Task: estimate the DFT-r2SCAN result for substitutional H (H_Ni) in the off-centre configuration in nickel disilicide (Fm-3m) (remark: not checked against measurements; the real crystal may never be dilute in its defects).
Answer: formation energy relative to the most stable H site in the extreme Ni-rich limit, where a native defect has zero formation energy 1.81 eV, formation energy relative to the most stable H site in the extreme Si-rich limit, where a native defect has zero formation energy 0.00 eV and relative formation energy of H (most stable site = 0) at chemical potentials midway between the two limits 0.68 eV

Task: estimate the HSE06 on r²SCAN geometries result for an O atom (bonded to 1 Ga and 3 Zn; to 1 In, 1 Ga and 2 Zn without the defect; 3.33 Å from the defect) at interstitial H (charge +1; as a hydroxyl; nearest metals Ga at 2.3 Å, Zn at 2.5 Å, In at 2.6 Å, In at 2.9 Å and Ga at 2.9 Å) in amorphous In-Ga-Zn oxide (In:Ga:Zn = 1:3:6) (remark: such values missed their lab check; a learned potential made the glass).
Answer: nuclear quadrupole coupling constant C_Q of ¹⁷O -2.82 MHz

Q: What does DFT-r2SCAN give for an O atom (of a hydroxyl; neighbours In at 2.21 Å (which has 6 O), In at 2.21 Å (5 O), In at 2.21 Å (6 O); H at 0.999 Å; 1.0 Å from the defect) at interstitial H (charge +1; as a hydroxyl; nearest metals Ga at 2.4 Å, In at 2.6 Å, In at 2.6 Å, Zn at 2.7 Å and In at 2.8 Å) in a-In–Ga–Zn–O with cation ratio In:Ga:Zn = 3:1:2 (remark: not checked against measurements; a learned potential made the glass; without the cell's charged background, about 0.2 eV higher per unit of positive charge; with the core hole its sign may differ)?
A: The initial-state O 1s binding energy relative to the average for oxygen in the defect-free film is 0.61 eV and the initial-state O 1s core-level binding energy shift relative to the same atom in the defect-free structure is 1.46 eV.

Task: estimate the r²SCAN+rVV10 result for a 5-atom Cu cluster on Ir(111) (lowest flat-lying form).
Answer: shortest Cu-Cu bond length in the cluster 2.50 Å, shortest bond length to surface Ir 2.49 Å, total Bader charge of the cluster 0.86 e, Hirshfeld-partitioned net spin moment on the supported cluster 0.0 Bohr magnetons and adhesion energy from a single-point free-cluster reference at the supported geometry (positive if bound) 11.07 eV